{"formula": "monoclinic La2MgIr2", "sg": "C2/c, monoclinic", "xc": "DFT-r2SCAN", "Drude plasma energy ħΩ_p [eV]": 2.20, "rms band velocity at the Fermi level [×10⁵ m/s]": 3.38, "figure of merit ρ0λ [×10⁻¹⁶ Ω m²]": 36.4, "minimum plasma energy ħω_p [eV]": 1.82, "maximum plasma energy ħω_p [eV]": 2.60, "product of bulk resistivity and mean free path (ρ0λ) along the optimal axis [×10⁻¹⁶ Ω m²]": 27.0}
{"formula": "monoclinic La2CeYN4", "sg": "P2/m, monoclinic", "xc": "DFT-r2SCAN", "Drude plasma energy ħΩ_p [eV]": 3.00, "rms band velocity at the Fermi level [×10⁵ m/s]": 3.79, "figure of merit ρ0λ [×10⁻¹⁶ Ω m²]": 22.1, "minimum plasma energy ħω_p [eV]": 2.62, "maximum plasma energy ħω_p [eV]": 3.21, "product of bulk resistivity and mean free path (ρ0λ) along the optimal axis [×10⁻¹⁶ Ω m²]": 20.2}
{"formula": "orthorhombic Sr2Ni5Cu5", "sg": "Pmmm, orthorhombic", "xc": "DFT-r2SCAN", "Drude plasma energy ħΩ_p [eV]": 3.15, "rms band velocity at the Fermi level [×10⁵ m/s]": 3.60, "figure of merit ρ0λ [×10⁻¹⁶ Ω m²]": 19.3, "minimum plasma energy ħω_p [eV]": 2.53, "maximum plasma energy ħω_p [eV]": 3.79, "product of bulk resistivity and mean free path (ρ0λ) along the optimal axis [×10⁻¹⁶ Ω m²]": 15.2}
{"formula": "orthorhombic Mg2Zn3Ga4", "sg": "Fmmm, orthorhombic", "xc": "DFT-r2SCAN", "Drude plasma energy ħΩ_p [eV]": 7.76, "rms band velocity at the Fermi level [×10⁵ m/s]": 11.3, "figure of merit ρ0λ [×10⁻¹⁶ Ω m²]": 9.74, "minimum plasma energy ħω_p [eV]": 6.74, "maximum plasma energy ħω_p [eV]": 8.59, "product of bulk resistivity and mean free path (ρ0λ) along the optimal axis [×10⁻¹⁶ Ω m²]": 8.44}
{"formula": "monoclinic La2NiAu", "sg": "P21/m, monoclinic", "xc": "DFT-r2SCAN", "Drude plasma energy ħΩ_p [eV]": 4.06, "rms band velocity at the Fermi level [×10⁵ m/s]": 4.54, "figure of merit ρ0λ [×10⁻¹⁶ Ω m²]": 14.3, "minimum plasma energy ħω_p [eV]": 3.70, "maximum plasma energy ħω_p [eV]": 4.51, "product of bulk resistivity and mean free path (ρ0λ) along the optimal axis [×10⁻¹⁶ Ω m²]": 11.8}
{"formula": "orthorhombic La6PdAg2", "sg": "Amm2, orthorhombic", "xc": "DFT-r2SCAN", "Drude plasma energy ħΩ_p [eV]": 1.83, "rms band velocity at the Fermi level [×10⁵ m/s]": 2.05, "figure of merit ρ0λ [×10⁻¹⁶ Ω m²]": 33.4, "minimum plasma energy ħω_p [eV]": 1.62, "maximum plasma energy ħω_p [eV]": 2.15, "product of bulk resistivity and mean free path (ρ0λ) along the optimal axis [×10⁻¹⁶ Ω m²]": 25.9}
{"formula": "tetragonal MnIr4Al5", "sg": "P4/mmm, tetragonal", "xc": "DFT-r2SCAN", "Drude plasma energy ħΩ_p [eV]": 3.75, "rms band velocity at the Fermi level [×10⁵ m/s]": 6.58, "figure of merit ρ0λ [×10⁻¹⁶ Ω m²]": 25.1, "minimum plasma energy ħω_p [eV]": 2.92, "maximum plasma energy ħω_p [eV]": 4.11, "product of bulk resistivity and mean free path (ρ0λ) along the optimal axis [×10⁻¹⁶ Ω m²]": 20.9}
{"formula": "tetragonal Sc2ZrRh", "sg": "P4/mmm, tetragonal", "xc": "DFT-r2SCAN", "Drude plasma energy ħΩ_p [eV]": 3.33, "rms band velocity at the Fermi level [×10⁵ m/s]": 3.20, "figure of merit ρ0λ [×10⁻¹⁶ Ω m²]": 15.4, "minimum plasma energy ħω_p [eV]": 2.67, "maximum plasma energy ħω_p [eV]": 3.62, "product of bulk resistivity and mean free path (ρ0λ) along the optimal axis [×10⁻¹⁶ Ω m²]": 13.9}
{"formula": "UNi4Al", "sg": "F-43m", "xc": "DFT-r2SCAN", "Drude plasma energy ħΩ_p [eV]": 2.86, "rms band velocity at the Fermi level [×10⁵ m/s]": 2.88, "figure of merit ρ0λ [×10⁻¹⁶ Ω m²]": 18.1, "current spin polarization [%]": -29}
{"formula": "orthorhombic Y6Ag5Ge", "sg": "Cmmm, orthorhombic", "xc": "DFT-r2SCAN", "Drude plasma energy ħΩ_p [eV]": 2.96, "rms band velocity at the Fermi level [×10⁵ m/s]": 3.65, "figure of merit ρ0λ [×10⁻¹⁶ Ω m²]": 21.9, "minimum plasma energy ħω_p [eV]": 2.62, "maximum plasma energy ħω_p [eV]": 3.29, "product of bulk resistivity and mean free path (ρ0λ) along the optimal axis [×10⁻¹⁶ Ω m²]": 17.8}
{"formula": "orthorhombic MgCu2Si", "sg": "Cmcm, orthorhombic", "xc": "DFT-r2SCAN", "Drude plasma energy ħΩ_p [eV]": 5.87, "rms band velocity at the Fermi level [×10⁵ m/s]": 7.46, "figure of merit ρ0λ [×10⁻¹⁶ Ω m²]": 11.6, "minimum plasma energy ħω_p [eV]": 5.38, "maximum plasma energy ħω_p [eV]": 6.45, "product of bulk resistivity and mean free path (ρ0λ) along the optimal axis [×10⁻¹⁶ Ω m²]": 10.7}
{"formula": "BaCu2Ga3", "sg": "Cmcm", "xc": "DFT-r2SCAN", "Drude plasma energy ħΩ_p [eV]": 3.06, "rms band velocity at the Fermi level [×10⁵ m/s]": 5.54, "figure of merit ρ0λ [×10⁻¹⁶ Ω m²]": 30.6, "minimum plasma energy ħω_p [eV]": 1.94, "maximum plasma energy ħω_p [eV]": 3.57, "product of bulk resistivity and mean free path (ρ0λ) along the optimal axis [×10⁻¹⁶ Ω m²]": 23.0}
{"formula": "rhombohedral Y4Ru2Ag", "sg": "R-3m, rhombohedral", "xc": "DFT-r2SCAN", "Drude plasma energy ħΩ_p [eV]": 3.14, "rms band velocity at the Fermi level [×10⁵ m/s]": 4.02, "figure of merit ρ0λ [×10⁻¹⁶ Ω m²]": 20.9, "minimum plasma energy ħω_p [eV]": 2.89, "maximum plasma energy ħω_p [eV]": 3.26, "product of bulk resistivity and mean free path (ρ0λ) along the optimal axis [×10⁻¹⁶ Ω m²]": 19.8}
{"formula": "rhombohedral LaPdAl4Ge2", "sg": "R-3m, rhombohedral", "xc": "DFT-r2SCAN", "Drude plasma energy ħΩ_p [eV]": 3.43, "rms band velocity at the Fermi level [×10⁵ m/s]": 6.84, "figure of merit ρ0λ [×10⁻¹⁶ Ω m²]": 30.5, "minimum plasma energy ħω_p [eV]": 2.29, "maximum plasma energy ħω_p [eV]": 3.87, "product of bulk resistivity and mean free path (ρ0λ) along the optimal axis [×10⁻¹⁶ Ω m²]": 24.0}
{"formula": "hexagonal IrIn6Ge2", "sg": "P-62m, hexagonal", "xc": "DFT-r2SCAN", "Drude plasma energy ħΩ_p [eV]": 4.79, "rms band velocity at the Fermi level [×10⁵ m/s]": 8.17, "figure of merit ρ0λ [×10⁻¹⁶ Ω m²]": 18.4, "minimum plasma energy ħω_p [eV]": 4.24, "maximum plasma energy ħω_p [eV]": 5.73, "product of bulk resistivity and mean free path (ρ0λ) along the optimal axis [×10⁻¹⁶ Ω m²]": 13.4}
{"formula": "orthorhombic MgV5Ru6", "sg": "Immm, orthorhombic", "xc": "DFT-r2SCAN", "Drude plasma energy ħΩ_p [eV]": 3.73, "rms band velocity at the Fermi level [×10⁵ m/s]": 3.09, "figure of merit ρ0λ [×10⁻¹⁶ Ω m²]": 12.3, "minimum plasma energy ħω_p [eV]": 3.58, "maximum plasma energy ħω_p [eV]": 3.93, "product of bulk resistivity and mean free path (ρ0λ) along the optimal axis [×10⁻¹⁶ Ω m²]": 11.0}
{"formula": "monoclinic AgIrBr6", "sg": "C2/m, monoclinic", "xc": "r2SCAN+rVV10", "Drude plasma energy ħΩ_p [eV]": 1.31, "rms band velocity at the Fermi level [×10⁵ m/s]": 2.05, "figure of merit ρ0λ [×10⁻¹⁶ Ω m²]": 70.6, "minimum plasma energy ħω_p [eV]": 0.52, "maximum plasma energy ħω_p [eV]": 1.82, "product of bulk resistivity and mean free path (ρ0λ) along the optimal axis [×10⁻¹⁶ Ω m²]": 41.9}
{"formula": "orthorhombic BaRh2Sn", "sg": "Pmmn, orthorhombic", "xc": "DFT-r2SCAN", "Drude plasma energy ħΩ_p [eV]": 2.99, "rms band velocity at the Fermi level [×10⁵ m/s]": 3.66, "figure of merit ρ0λ [×10⁻¹⁶ Ω m²]": 21.8, "minimum plasma energy ħω_p [eV]": 1.44, "maximum plasma energy ħω_p [eV]": 3.81, "product of bulk resistivity and mean free path (ρ0λ) along the optimal axis [×10⁻¹⁶ Ω m²]": 14.7}
{"formula": "Pd4Pt5Al4", "sg": "I4/m", "xc": "DFT-r2SCAN", "Drude plasma energy ħΩ_p [eV]": 3.92, "rms band velocity at the Fermi level [×10⁵ m/s]": 4.88, "figure of merit ρ0λ [×10⁻¹⁶ Ω m²]": 17.8, "minimum plasma energy ħω_p [eV]": 3.49, "maximum plasma energy ħω_p [eV]": 4.12, "product of bulk resistivity and mean free path (ρ0λ) along the optimal axis [×10⁻¹⁶ Ω m²]": 17.3}
{"formula": "Mg8Pd2Au", "sg": "Immm", "xc": "DFT-r2SCAN", "Drude plasma energy ħΩ_p [eV]": 5.78, "rms band velocity at the Fermi level [×10⁵ m/s]": 8.55, "figure of merit ρ0λ [×10⁻¹⁶ Ω m²]": 13.3, "minimum plasma energy ħω_p [eV]": 4.65, "maximum plasma energy ħω_p [eV]": 6.58, "product of bulk resistivity and mean free path (ρ0λ) along the optimal axis [×10⁻¹⁶ Ω m²]": 11.0}
{"formula": "tetragonal YTi2Ru3", "sg": "P4/mmm, tetragonal", "xc": "DFT-r2SCAN", "Drude plasma energy ħΩ_p [eV]": 4.96, "rms band velocity at the Fermi level [×10⁵ m/s]": 6.87, "figure of merit ρ0λ [×10⁻¹⁶ Ω m²]": 14.5, "minimum plasma energy ħω_p [eV]": 4.59, "maximum plasma energy ħω_p [eV]": 5.13, "product of bulk resistivity and mean free path (ρ0λ) along the optimal axis [×10⁻¹⁶ Ω m²]": 13.8}
{"formula": "tetragonal Mg4TaPd5", "sg": "P4/mmm, tetragonal", "xc": "DFT-r2SCAN", "Drude plasma energy ħΩ_p [eV]": 5.21, "rms band velocity at the Fermi level [×10⁵ m/s]": 6.72, "figure of merit ρ0λ [×10⁻¹⁶ Ω m²]": 13.2, "minimum plasma energy ħω_p [eV]": 5.03, "maximum plasma energy ħω_p [eV]": 5.54, "product of bulk resistivity and mean free path (ρ0λ) along the optimal axis [×10⁻¹⁶ Ω m²]": 13.0}
{"formula": "trigonal KSr2Nb3O9", "sg": "P-3m1, trigonal", "xc": "DFT-r2SCAN", "Drude plasma energy ħΩ_p [eV]": 3.91, "rms band velocity at the Fermi level [×10⁵ m/s]": 6.18, "figure of merit ρ0λ [×10⁻¹⁶ Ω m²]": 20.4, "minimum plasma energy ħω_p [eV]": 3.80, "maximum plasma energy ħω_p [eV]": 3.96, "product of bulk resistivity and mean free path (ρ0λ) along the optimal axis [×10⁻¹⁶ Ω m²]": 20.0}
{"formula": "monoclinic Mg2In3Bi2", "sg": "C2/m, monoclinic", "xc": "r2SCAN+rVV10", "Drude plasma energy ħΩ_p [eV]": 4.80, "rms band velocity at the Fermi level [×10⁵ m/s]": 8.22, "figure of merit ρ0λ [×10⁻¹⁶ Ω m²]": 19.1, "minimum plasma energy ħω_p [eV]": 4.08, "maximum plasma energy ħω_p [eV]": 5.16, "product of bulk resistivity and mean free path (ρ0λ) along the optimal axis [×10⁻¹⁶ Ω m²]": 16.5}